Simulation summary

a (010)-oriented IrCeSr$_{2}$O$_{6}$ surface (No. 14) (thickness t = 5.8 Å) was studied in DFT (PBEsol), where its largest local spin magnetic moment μ$_{spin}$ equals 0.384 Bohr magnetons. A neutral Ti vacancy (V$_{Ti}$) (site 2 of 2) in Ir$_{2}$TaTi$_{5}$ (No. 115) (32 atoms/cell) was studied in optPBE-vdW, where its density of states within about 0.4 eV of the Fermi energy equals 1.180 states/eV per atom. Within HSE06 hybrid DFT, a (100)-oriented AlIn$_{2}$PAs$_{2}$ surface (No. 119) (thickness t = 4.2 Å) is found to have a surface formation energy of 0.53 J/m^2. Within r2SCAN meta-GGA, a (100)-oriented NiCo$_{3}$ surface (No. 59) (thickness t = 11.9 Å) is found to have a magnetic moment of 1.54 μB per atom. A neutral Rh vacancy (V$_{Rh}$) (11-fold site) in Ga$_{4}$Rh$_{3}$ (No. 166) (28 atoms/cell) was studied in HISS, where its density of states within about 0.4 eV of the Fermi energy equals 0.285 states/eV per atom. Au$_{2}$Pd$_{25}$Nb$_{9}$ (No. 8) (near pair) was studied in DFT (PBEsol), where its density of states within about 0.4 eV of the Fermi energy equals 0.512 states/eV per atom. The (10-10) surface of NbCo (P63/mmc) (12.9 Å film) was studied in DFT-LDA, where its WF equals 4.58 eV. A neutral native N interstitial (N$_{i}$) in PbC$_{2}$N$_{2}$S$_{2}$ (No. 15) (28 atoms/cell) was studied in DFT-LDA (remark: doubtful), where its computed max. energy gap near E$_{F}$ equals 1.643 eV. A sheet of HfSbSe4 (C2/m) (1 layer) was studied in HSE06+D3(BJ), where its density of states within about 0.2 eV of the Fermi energy equals 0.302 states/eV per atom. A neutral Sb-on-In antisite (next to 3 As and 1 Sb) in In2Al6AsSb7 (P3m1) (48-atom cell, from the pure elements) was studied in r2SCAN+D3(BJ)-ATM (remark: doubtful: it includes the strain energy of another functional's geometry), where its formation energy E$_{f}$ equals 1.83 eV. Within DFT (PBEsol), Sn$_{4}$CdTe$_{5}$ (No. 87) is found to have a V/N of 30.2 Å³ per atom. Within DFT (PBEsol), the (111) surface of TaH$_{2}$ (tantalum dihydride) (No. 225) (thickness t = 5.2 Å) is found to have a WF of 4.43 eV. A neutral Ta antisite on the Al site (Ta$_{Al}$) in Al$_{2}$ZnTa (No. 123) (32-atom supercell, elemental reference states) was studied in HSE06 hybrid DFT (remark: doubtful: it includes the strain energy of another functional's geometry), where its formation energy E$_{f}$ equals 0.25 eV. Within B3LYP, ordered Cd$_{0.5}$Hg$_{0.5}$Te (No. 156) is found to have a computed max. energy gap near E$_{F}$ of 0.836 eV and a computed gap between the highest occupied and lowest unoccupied levels of 0.836 eV. The (100) surface of SrCaZnP2 (Cmc21) (8.2 Å film) was studied in DFT (PBEsol), where its ionization energy equals 3.70 eV. Within PET-OMAD-S+D3(BJ) (machine-learned potential), AgSbSe (No. 62) is found to have a ΔH$_{f}$ of 0.06 eV per atom.